| Compound | Case | Theory | Remark | net Rh atom uptake per ALD cycle at 100 °C [atoms/nm²] |
|---|---|---|---|---|
| thermal ALD of Rh on Rh(100) from Rh(EtCp)(chd), then O2 | doses: 10 Pa for 2 s then 100 Pa for 10 s, with 5 s purges, chd: 1,3-cyclohexadiene | a mean-field microkinetic model on optB88-vdW//rev-vdW-DF2 (worse than guessing on published processes) | this model missed its lab check; the model has no sink for the precursor's carbon, so any that stays limits growth; saturation is unsure, as dense layers rebuild the surface; no growth of Rh, with solid RhO2 favoured; that may be false, as this functional puts deposition too far uphill | 0.00 |